Calculated properties

crystal; system; functional; remark; result
surface reaction SiH3N(CH3)2(a) → N(CH3)2(a) + SiH3(a) on Si-terminated NbSi2(10-12) with Cl preadsorbed at 9.1 atoms nm⁻²; supercell area of 1.53 nm²; optB88-vdW//rev-vdW-DF2; "the same calculation in rev-vdW-DF2 missed its lab check on clean surfaces' barriers; the surface itself rearranges; an adsorbed state may be short-lived; the layer has a lower arrangement that the search missed; the layer rearranges into a higher form than its reference, and a lower one may exist; the search may have missed a lower arrangement of the layer; may include a further rebuilding of the surface"; Ea from the adsorbed reactant 1.50 eV
the reaction SiH3N(CH3)2* → SiH2N(CH3)2* + H* on Co/Si-terminated CoSi(100) precovered with 2.6 acac per nm²; 1.56 nm² cell, acac: acetylacetonate; RPBE//rev-vdW-DF2; "it binds differently on the clean surface; the clean surface's cell may differ in width"; transition-state energy relative to that on the clean surface, both referenced to the gas phase 1.83 eV